First-principles data

At the r2SCAN+rVV10//rev-vdW-DF2 level, the sublimation reaction 1/2 Ga<sub>2</sub>Br<sub>6</sub>(s) = GaBr<sub>3</sub>(g) (2 formula units per primitive cell of the P21/c molecular crystal) (remark: the same calculation in rev-vdW-DF2 missed its lab check on differences between like compounds) shows a static sublimation energy without vibrational contributions of 96.4 kJ/mol and a latent heat of sublimation at 298 K of 91.5 kJ/mol.

At the r2SCAN+rVV10//rev-vdW-DF2 level, solid Ti(C18H24N2)(NMe2)2 (C18H24N2 has SMILES CC1(C)CC(C)(C)CC(c2ccc[n-]2)(c2ccc[n-]2)C1) (4 formula units per primitive cell of the P21/c molecular crystal) (remark: the same calculation in rev-vdW-DF2 missed its lab check on differences between like compounds) shows a static sublimation energy without vibrational contributions of 152.7 kJ/mol and a ΔH<sub>sub</sub>(298 K) estimated as ΔE<sub>static</sub> − 2RT of 147.8 kJ/mol.

According to PBE0-D4//rev-vdW-DF2, solid Sn(tBu)2(C5H4NSe)2 (C5H4NSe has SMILES [Se-]c1ccccn1) (molecular crystal, space group C2, 1 formula unit per primitive cell) (remark: the same calculation in rev-vdW-DF2 missed its lab check on differences between like compounds) has a static sublimation energy without vibrational contributions of 138.4 kJ/mol, a latent heat of sublimation at 298 K of 135.2 kJ/mol and a ΔE<sub>disp</sub> (D4 part of the static sublimation energy) of 146.8 kJ/mol.

At the r2SCAN-D4//rev-vdW-DF2 level, the sublimation 1/2 Al2(C5H8N3)2(Me)4(s) → AlC7H14N3(g) (C5H8N3 has SMILES C1CN2CC[N-]C2=N1) (molecular crystal, SG P-1, 2 f.u./primitive cell, disordered structure treated as ordered) (remark: the same calculation in rev-vdW-DF2 missed its lab check on differences between like compounds) shows a static sublimation energy without vibrational contributions of 206.7 kJ/mol and a ΔH<sub>sub</sub>(298 K) estimated as ΔE<sub>static</sub> − 2RT of 201.8 kJ/mol.

According to rev-vdW-DF2, solid In(acac)(Me)2 (2 formula units per primitive cell of the P-1 molecular crystal) (remark: this method missed its lab check on differences between like compounds; this functional's sublimation energies depend on the pseudopotentials) has a static sublimation energy without vibrational contributions of 96.6 kJ/mol, a latent heat of sublimation at 298 K of 90.3 kJ/mol, an E<sub>coh</sub> (relative to isolated molecules at the in-crystal geometry) of 106.9 kJ/mol and a ΔE<sub>intra</sub> (crystal conformation → relaxed gas-phase conformation) of -10.3 kJ/mol.

According to rev-vdW-DF2, solid Si2H6O (SMILES [SiH3]O[SiH3]) (molecular crystal, space group P212121, 4 formula units per primitive cell) (remark: this method missed its lab check on differences between like compounds; this functional's sublimation energies depend on the pseudopotentials) has a static sublimation energy without vibrational contributions of 46.6 kJ/mol, a latent heat of sublimation at 298 K of 40.7 kJ/mol, an E<sub>coh</sub> (relative to isolated molecules at the in-crystal geometry) of 47.9 kJ/mol and a ΔE<sub>intra</sub> (crystal conformation → relaxed gas-phase conformation) of -1.3 kJ/mol.

According to PBE0-D4//rev-vdW-DF2, solid Zr(hmds)(C5H5)Cl2 (molecular crystal, space group P-1, 2 formula units per primitive cell, hypothetical packing copied from the Ti analogue) (remark: the same calculation in rev-vdW-DF2 missed its lab check on differences between like compounds) has a static sublimation energy without vibrational contributions of 105.8 kJ/mol, a ΔH<sub>sub</sub>(298 K) estimated as ΔE<sub>static</sub> − 2RT of 100.8 kJ/mol and a ΔE<sub>disp</sub> (D4 part of the static sublimation energy) of 113.9 kJ/mol.

According to PBE0-D4//rev-vdW-DF2, solid Sb4O6 (SMILES [O]1[Sb]2[O][Sb]3[O][Sb]1[O][Sb]([O]2)[O]3) (molecular crystal, space group Fd-3m, 2 formula units per primitive cell) (remark: the same calculation in rev-vdW-DF2 missed its lab check on differences between like compounds) has a static sublimation energy without vibrational contributions of 245.5 kJ/mol, a latent heat of sublimation at 298 K of 242.2 kJ/mol and a ΔE<sub>disp</sub> (D4 part of the static sublimation energy) of 177.1 kJ/mol.

At the rev-vdW-DF2 level, solid Ga(PMe3)Cl3 (molecular crystal, space group P21/m, 2 formula units per primitive cell, hypothetical packing copied from the Al analogue) (remark: this method missed its lab check on differences between like compounds; this functional's sublimation energies depend on the pseudopotentials) shows a static sublimation energy without vibrational contributions of 120.8 kJ/mol, a latent heat of sublimation at 298 K of 116.0 kJ/mol, an E<sub>coh</sub> (relative to isolated molecules at the in-crystal geometry) of 139.8 kJ/mol and a ΔE<sub>intra</sub> (crystal conformation → relaxed gas-phase conformation) of -19.0 kJ/mol.

At the r2SCAN+rVV10//rev-vdW-DF2 level, solid C4H9F3Si (SMILES C[Si](C)(C)C(F)(F)F) (2 formula units per primitive cell of the P21/m molecular crystal) (remark: the same calculation in rev-vdW-DF2 missed its lab check on differences between like compounds) shows a static sublimation energy without vibrational contributions of 58.0 kJ/mol and a latent heat of sublimation at 298 K of 52.9 kJ/mol.

According to r2SCAN+rVV10//rev-vdW-DF2, solid Ti(C9H15N2)(C5H4tBu)Cl2 (C9H15N2 has SMILES CC(C)c1cc(C(C)C)[n-]n1) (4 formula units per primitive cell of the C2/c molecular crystal) (remark: the same calculation in rev-vdW-DF2 missed its lab check on differences between like compounds) has a static sublimation energy without vibrational contributions of 141.3 kJ/mol and a ΔH<sub>sub</sub>(298 K) estimated as ΔE<sub>static</sub> − 2RT of 136.3 kJ/mol.

According to PBE0-D4//rev-vdW-DF2, solid Co(tBu-dad)2 (molecular P212121 phase with a 4-formula-unit primitive cell) (remark: the same calculation in rev-vdW-DF2 missed its lab check on differences between like compounds) has a static sublimation energy without vibrational contributions of 99.6 kJ/mol, a ΔH<sub>sub</sub>(298 K) estimated as ΔE<sub>static</sub> − 2RT of 94.7 kJ/mol and a ΔE<sub>disp</sub> (D4 part of the static sublimation energy) of 123.9 kJ/mol.

At the rev-vdW-DF2 level, HfBr<sub>4</sub>(cr) (molecular crystal, space group Pa-3, 8 formula units per primitive cell, hypothetical packing copied from the Ti analogue) (remark: this method missed its lab check on differences between like compounds; the real compound may be bridged, and far less volatile; this functional's sublimation energies depend on the pseudopotentials) shows a static sublimation energy without vibrational contributions of 62.8 kJ/mol, a latent heat of sublimation at 298 K of 57.8 kJ/mol, an E<sub>coh</sub> (relative to isolated molecules at the in-crystal geometry) of 62.8 kJ/mol and a ΔE<sub>intra</sub> (crystal conformation → relaxed gas-phase conformation) of 0.0 kJ/mol.

At the r2SCAN-D4//rev-vdW-DF2 level, solid Fe(C8H7F3NOS)2(OtBu) (C8H7F3NOS has SMILES Cc1nc(C=C([O-])C(F)(F)F)sc1C) (molecular crystal, space group P-1, 2 formula units per primitive cell) (remark: the same calculation in rev-vdW-DF2 missed its lab check on differences between like compounds) shows a static sublimation energy without vibrational contributions of 168.3 kJ/mol, a ΔH<sub>sub</sub>(298 K) estimated as ΔE<sub>static</sub> − 2RT of 163.3 kJ/mol and a ΔE<sub>disp</sub> (D4 part of the static sublimation energy) of 105.8 kJ/mol.

According to PBE0-D4//rev-vdW-DF2, the sublimation 1/2 Cu2(C9H18N2)2(OtBu)2(s) → CuC13H27N2O(g) (C9H18N2 has SMILES CC(C)N1[C-]=[N+](C(C)C)CC1) (2 formula units per primitive cell of the P21/c molecular crystal) (remark: the same calculation in rev-vdW-DF2 missed its lab check on differences between like compounds) has a static sublimation energy without vibrational contributions of 128.7 kJ/mol and a ΔH<sub>sub</sub>(298 K) estimated as ΔE<sub>static</sub> − 2RT of 123.7 kJ/mol.

At the r2SCAN-D4//rev-vdW-DF2 level, the sublimation Al2(C7H13N2)2(Me)4(s) → Al2(C7H13N2)2(Me)4(g) (C7H13N2 has SMILES CC(C)[N-]C1=NCCC1) (2 formula units per primitive cell of the P21/c molecular crystal) (remark: the same calculation in rev-vdW-DF2 missed its lab check on differences between like compounds) shows a static sublimation energy without vibrational contributions of 132.0 kJ/mol, a latent heat of sublimation at 298 K of 126.9 kJ/mol and a ΔE<sub>disp</sub> (D4 part of the static sublimation energy) of 84.4 kJ/mol.

According to r2SCAN+rVV10//rev-vdW-DF2, solid Zn(C4H11NO)(acac)2 (C4H11NO has SMILES CN(C)CCO) (2 formula units per primitive cell of the P-1 molecular crystal) (remark: the same calculation in rev-vdW-DF2 missed its lab check on differences between like compounds) has a static sublimation energy without vibrational contributions of 157.3 kJ/mol and a ΔH<sub>sub</sub>(298 K) estimated as ΔE<sub>static</sub> − 2RT of 152.4 kJ/mol.

According to r2SCAN-D4//rev-vdW-DF2, solid Ce(C5HMe4)3 (C5HMe4 has SMILES Cc1c(C)c(C)[cH-]c1C) (2 formula units per primitive cell of the R-3 molecular crystal) (remark: the same calculation in rev-vdW-DF2 missed its lab check on differences between like compounds) has a static sublimation energy without vibrational contributions of 135.7 kJ/mol, a latent heat of sublimation at 298 K of 131.6 kJ/mol and a ΔE<sub>disp</sub> (D4 part of the static sublimation energy) of 91.7 kJ/mol.

At the r2SCAN+rVV10//rev-vdW-DF2 level, the sublimation reaction 1/2 Nb<sub>2</sub>I<sub>10</sub>(s) = NbI<sub>5</sub>(g) (molecular crystal, space group P-1, Z = 1 in the primitive cell) (remark: the same calculation in rev-vdW-DF2 missed its lab check on differences between like compounds) shows a static sublimation energy without vibrational contributions of 129.2 kJ/mol and a latent heat of sublimation at 298 K of 124.4 kJ/mol.

According to r2SCAN-D4//rev-vdW-DF2, solid Ga2(C4H10N2O2)(Me)4 (C4H10N2O2 has SMILES CN([O-])CCN(C)[O-]) (molecular crystal, space group Pbcn, 4 formula units per primitive cell) (remark: the same calculation in rev-vdW-DF2 missed its lab check on differences between like compounds) has a static sublimation energy without vibrational contributions of 103.3 kJ/mol, a ΔH<sub>sub</sub>(298 K) estimated as ΔE<sub>static</sub> − 2RT of 98.3 kJ/mol and a ΔE<sub>disp</sub> (D4 part of the static sublimation energy) of 59.3 kJ/mol.

At the r2SCAN+rVV10//rev-vdW-DF2 level, solid C15H30N3S6Sb (SMILES CCN(CC)C(=S)[S][Sb]([S]C(=S)N(CC)CC)[S]C(=S)N(CC)CC) (molecular crystal, SG P21/c, 4 f.u./primitive cell, disordered structure treated as ordered) (remark: the same calculation in rev-vdW-DF2 missed its lab check on differences between like compounds) shows a static sublimation energy without vibrational contributions of 199.2 kJ/mol and a ΔH<sub>sub</sub>(298 K) estimated as ΔE<sub>static</sub> − 2RT of 194.3 kJ/mol.

At the rev-vdW-DF2 level, solid Ga(dmae)2Cl (molecular crystal, space group Pna21, 4 formula units per primitive cell, an ordered model of a disordered crystal) (remark: this method missed its lab check on differences between like compounds; this functional's sublimation energies depend on the pseudopotentials) shows a static sublimation energy without vibrational contributions of 109.3 kJ/mol, a latent heat of sublimation at 298 K of 103.8 kJ/mol, an E<sub>coh</sub> (relative to isolated molecules at the in-crystal geometry) of 112.8 kJ/mol and a ΔE<sub>intra</sub> (crystal conformation → relaxed gas-phase conformation) of -3.5 kJ/mol.

At the r2SCAN+rVV10//rev-vdW-DF2 level, solid Ga(NMe3)H3 (molecular crystal, space group R3) (remark: the same calculation in rev-vdW-DF2 missed its lab check on differences between like compounds) shows a static sublimation energy without vibrational contributions of 68.5 kJ/mol and a latent heat of sublimation at 298 K of 63.6 kJ/mol.

At the rev-vdW-DF2 level, solid Ca(C9H10BN6)2 (C9H10BN6 has SMILES c1cnn([BH-](n2cccn2)n2cccn2)c1) (molecular crystal, space group P21/c, Z = 4 in the primitive cell, hypothetical structure based on the Sr analogue) (remark: this method missed its lab check on differences between like compounds; this functional's sublimation energies depend on the pseudopotentials) shows a static sublimation energy without vibrational contributions of 156.3 kJ/mol, a ΔH<sub>sub</sub>(298 K) estimated as ΔE<sub>static</sub> − 2RT of 151.4 kJ/mol, an E<sub>coh</sub> (relative to isolated molecules at the in-crystal geometry) of 166.7 kJ/mol and a ΔE<sub>intra</sub> (crystal conformation → relaxed gas-phase conformation) of -10.4 kJ/mol.